With Quantum ESPRESSO (PBE, equivalent core), we obtain for HO–Si–O–Si–H dimers a Si 2p binding energy shift of the right atom of 1.23 eV.
With VASP (PBE, initial state), we obtain for the H<sub>3</sub>CO–Si(O)–CH<sub>2</sub>–Si–H surface dimer a Si 2p binding energy shift of the right atom of -0.09 eV.
With VASP (PBE, initial state), we obtain for the HO–Si–Si–NH<sub>2</sub> surface dimer a Si 2p binding energy shift of the right atom of 0.27 eV.
With r2SCAN ΔSCF with a full core hole, we obtain for the Si–Si dimer with its dangling bonds capped by –H (left) and –CH<sub>3</sub> (right) a Si 2p binding energy shift of the right atom of 0.31 eV.